First-principles data

When orthorhombic PaCo₅P₂ (Immm) is calculated with r²SCAN, the Bader partial charge averaged over Pa sites is 1.72 e, the Bader partial charge averaged over Co sites is -0.08 e and the Bader partial charge averaged over P sites is -0.65 e. We ran r²SCAN on K3Mg2HgF9 (P-3m1) and found that its Bader partial charge averaged over K sites is 0.90 e, its Bader partial charge averaged over Mg sites is 1.79 e, its Bader partial charge averaged over Hg sites is 1.32 e and its Bader partial charge averaged over F sites is -0.85 e.